Simulation summary

crystal	space group	system	theory	remark	result	experimental value
Bi3Sr4	I-43d, no. 220	Ge incorporated on the Bi sublattice, 8.33% Ge	LDA	-	lattice constant a 9.873 Å; mean distance from the doped site to its 8 nearest neighbours 3.393 Å; change in volume per atom -1.063 %	-
2H-SiC	-	N incorporated on the C sublattice, 1 in 18	TPSS	doubtful	net spin moment of the cell 0.246 μB; largest spin moment on one atom 0.006 μB	-
TlLi3Te3	Pm-3m, no. 221	Pb incorporated on the Tl sublattice, 1 in 8	GGA-PBEsol	doubtful	density of states within about 0.4 eV of the Fermi level 0.405 states/eV per atom	-
Heusler MnCo2Si	Fm-3m	-	GGA-PBEsol	-	lattice constant a 5.560 Å; density 7.764 g/cm³; mean distance to the nearest neighbour 2.407 Å; shortest distance between two atoms 2.407 Å	a = 5.66 Å (L2_1)
rutile TiO2(100)	P42/mnm, no. 136	4.6 Å film	r²SCAN	-	mean distance to the nearest neighbour 1.822 Å; distance between the film's outermost nuclei 4.097 Å; shortest distance between two atoms 1.812 Å	-
rutile RuO2(001)	-	10.8 Å film	GGA-PBE	-	density of states within about 0.2 eV of the Fermi level 0.431 states/eV per atom	-
ordered Al0.75In0.25N	Cmmm, no. 65	-	GGA-PBE	-	bulk modulus 222 GPa	-
ordered Sr3Mg0.5Cd0.5IrO6	R32, no. 155	-	HSE06	-	largest spin moment on one atom 0.463 μB	-
Mo3Ge2Si4	C2/m, no. 12	-	PET-OMat-S (machine-learned potential)	-	lowest optical phonon at the zone centre (negative if imaginary) 150.1 cm⁻¹	-
TlCsClBr(110)	P4mm, no. 99	10.3 Å film	GGA-PBEsol	-	calculated smallest direct gap 3.129 eV	-
ordered Cs0.5K0.5Br	P-3m1, no. 164	-	GGA-PBEsol	-	volume 40.2 Å³/atom	-
ordered NiGe0.5Si0.5	Pmn21, no. 31	-	GGA-PBEsol	-	density of states within about 0.2 eV of the Fermi level 0.310 states/eV per atom	-
Ag2GeO3	Pmmn	(100) surface, 9.1 Å film	r²SCAN	-	electron affinity 5.33 eV	-
ordered Sn0.5Si0.5O2	P321, no. 150	-	HSE06	-	calculated band gap 4.09 eV	-
Bi2Rb	I41/amd, no. 141	-	PET-MAD-S 1.6 (machine-learned potential)	doubtful	volume 36.9 Å³/atom	-
AgLi	R-3m, no. 166	Zn incorporated on the Li sublattice, 1 in 16	GGA-PBE	-	substitution energy -0.03 eV	-
ordered Ga0.75Al0.25N(010)	Cm, no. 8	6.4 Å film	GGA-PBE	-	mean distance to the nearest neighbour 1.871 Å; distance between the film's outermost nuclei 4.919 Å; shortest distance between two atoms 1.800 Å	-
Bi2Te3	-	Zn substituting for Bi in a sheet, 12.5% Zn	r²SCAN	-	work function 5.66 eV	-
In2GaAs2Sb	Imm2	-	GGA-PBE	-	volume 29.7 Å³/atom	-
FeNiSe2	P-3m1	(11-20) surface, 5.4 Å film	r²SCAN	doubtful: it includes the strain energy of another functional's geometry	surface energy 0.60 J/m2	-
Ba2S3	I41md	-	HSE06	-	calculated smallest direct gap 2.673 eV	-
WNbS4	Cm, no. 8	nanosheet, 2 layers	LDA	-	density of states within about 0.2 eV of the Fermi level 0.451 states/eV per atom	-
tetragonal SrHfO3	I4/mcm	-	GGA-PBE	-	lattice constant a 5.779 Å; lattice constant c 8.325 Å; density 7.504 g/cm³; mean distance to the nearest neighbour 2.194 Å; shortest distance between two atoms 2.081 Å	SrHfO3 (orthorhombic perovskite, Pnma): density 7.6 g/cm³
HgP4	P21/c, no. 14	neutral P-on-Hg antisite defect, 40-atom cell, P-rich	GGA-PBEsol	-	formation energy 1.63 eV	-